Simulation summary

Sn₃Sb₂SeI₄ (space group R3m, no. 160), (011̄2) facet | r2SCAN+rVV10 | surface energy per unit area 0.32 J/m^2